First-principles data

Crystal  System  Theory  Remark  Result
clean molybdenum (110) surface  reaction MoOCl4 → MoCl4* + O* at a full inhibitor layer of 3-hexyne (bound by hexyne → C6H9* + ½ H2; 3.3 per nm²), cell footprint 1.54 nm²  r²SCAN+rVV10  not checked against measurements  ΔEr for forming the adsorbed products from the non-interacting reactants -2.66 eV
H-terminated Si(110) (one H per top-layer Si atom)  reaction Si-H* + MoO2Cl2 → Si-Cl* + MoHO2Cl, cell footprint 1.25 nm²  rev-vdW-DF2//r²SCAN+rVV10  not checked against measurements  ΔEr for forming the adsorbed products from the non-interacting reactants 0.17 eV; energy of the separated products relative to the separated reactants 0.51 eV; E_des of the gaseous product 0.34 eV
the reaction CCHC* → CHC* + C* on Ni(111)  -  RPBE//rev-vdW-DF2  not checked against measurements  ΔEr (each adsorbed species calculated separately) 0.34 eV
amorphous SiO2 surface with an OH density of 4.1 nm⁻²  reaction OH* + BuPO3H2 → O2P(OH)Bu* + H2O (BuPO3H2 = butylphosphonic acid), cell footprint 1.45 nm²  ωB97M-V//r²SCAN+rVV10 with a CCSD(T) cluster correction  not checked against measurements; one patch of a glass that a learned potential made; the slab has a lower form  ΔEr for forming the adsorbed products from the non-interacting reactants -1.30 eV; energy of the separated products relative to the separated reactants -0.91 eV; E_des of the gaseous product 0.40 eV
elementary step N2H4* + Cl* → NH2NH* + HCl* on Ir(111)  -  rev-vdW-DF2  not checked against measurements  ΔEr (each adsorbed species calculated separately) 0.85 eV
dissociation of cyclo[CH(O)CH2CH2CHCHCH]* into chd* and O* on the Ru(10-15) surface  chd: 1,3-cyclohexadiene  r²SCAN+rVV10//rev-vdW-DF2  not checked against measurements  ΔEr (each adsorbed species calculated separately) -1.38 eV
Langmuir–Hinshelwood reaction between Mo(OH)N* and H* giving MoN* and H2O* on Mo/N-terminated beta-Mo2N(001)  -  r²SCAN+rVV10//rev-vdW-DF2  this method puts whole depositions too far uphill  ΔEr (each adsorbed species calculated separately) 1.71 eV
a-Si3N4 with 4.3 NH2/nm² and 4.3 NH/nm²  reaction N-H* + Ru(EtCp)(dmpd) → N-Ru(EtCp)* + Hdmpd (Ru(EtCp)(dmpd) = (2,4-dimethylpentadienyl)(ethylcyclopentadienyl)ruthenium), cell footprint 1.16 nm²  r²SCAN+rVV10  not checked against measurements; its edge-sharing tetrahedra may be unusually reactive; one patch of a glass that a learned potential made; the slab has a lower form  ΔEr for forming the adsorbed products from the non-interacting reactants -0.27 eV; energy of the separated products relative to the separated reactants 1.67 eV; E_des of the gaseous product 1.94 eV